Calculated properties

## gaseous PdH2, name: palladium dihydride
B2GP-PLYP-D3(BJ)//ωB97X-D3(BJ) results
remark: not checked against measurements; a species has a lower, rearranged form
adiabatic ionisation energy to the rearranged cation: 6.59 eV
vertical electron affinity (VEA): 2.09 eV
EA_ad: 2.17 eV

## gaseous AuCl2, name: gold dichloride
PBE0-D3(BJ)//ωB97X-D3(BJ) results
remark: not checked against measurements; a ground state's spin is unsure
adiabatic ionization energy: 10.71 eV

## gaseous GaFBr2, name: dibromofluorogallium
CCSD(T)//ωB97X-D3(BJ) results
remark: not checked against measurements
adiabatic ionization energy: 10.95 eV
vertical electron affinity (VEA): 0.64 eV
EA_ad: 1.90 eV
E(neutral) − E(anion) at the anion's equilibrium geometry: 3.17 eV

## gaseous CH4, name: methane
r2SCAN-D4//ωB97X-D3(BJ) results
adiabatic ionization energy: 12.32 eV

## gaseous CF3CFCF2OCFCF2
ωB97M-V//ωB97X-D3(BJ) results
remark: not checked against measurements; a ground state's spin is unsure
adiabatic ionisation energy to the rearranged cation: 9.00 eV

## gaseous NCl2Br, name: bromodichloroamine
PBE0-D3(BJ)//ωB97X-D3(BJ) results
remark: not checked against measurements
adiabatic ionization energy: 9.20 eV
vertical electron affinity (VEA): 1.43 eV
AEA (highly stretched anion): 2.66 eV
VDE at the anion's greatly elongated equilibrium geometry: 3.42 eV

## gaseous BiMe2, name: dimethylbismuth
r2SCAN-D4//ωB97X-D3(BJ) results
adiabatic ionization energy: 7.26 eV

## gaseous GaCl2I, name: dichloroiodogallium
B2GP-PLYP-D3(BJ)//ωB97X-D3(BJ) results
remark: not checked against measurements
adiabatic ionization energy: 9.82 eV
EA_ad: 1.95 eV

## gaseous CH3NCH2CH2N(CH3)2
ωB97M-V//ωB97X-D3(BJ) results
remark: not checked against measurements
adiabatic ionisation energy to the rearranged cation: 4.80 eV

## gaseous BHCl, name: chlorohydridoboron
B2GP-PLYP-D3(BJ)//ωB97X-D3(BJ) results
adiabatic ionization energy: 7.53 eV

## gaseous Ir(CO)2(NO), name: dicarbonyl(nitrosyl)iridium
B2GP-PLYP-D3(BJ)//ωB97X-D3(BJ) results
remark: not checked against measurements
adiabatic ionization energy: 8.89 eV

## gaseous (CH3)2CHNN
ωB97M-V//ωB97X-D3(BJ) results
remark: not checked against measurements
IE_ad (cation made up of loosely associated fragments): 6.32 eV

## gaseous CuCp(thf), name: (cyclopentadienyl)(tetrahydrofuran)copper
PBE0-D3(BJ)//ωB97X-D3(BJ) results
remark: not checked against measurements; the double hybrid and the other functionals disagree
adiabatic ionization energy: 6.37 eV

## gaseous (CH2SiH2)3, name: 1,3,5-trisilacyclohexane
r2SCAN-D4//ωB97X-D3(BJ) results
adiabatic ionization energy: 9.07 eV

## gaseous BMeCl, name: chloro(methyl)boron
r2SCAN-D4//ωB97X-D3(BJ) results
adiabatic ionization energy: 6.79 eV

## gaseous AlHBr, name: bromohydridoaluminium
r2SCAN-D4//ωB97X-D3(BJ) results
adiabatic ionization energy: 7.46 eV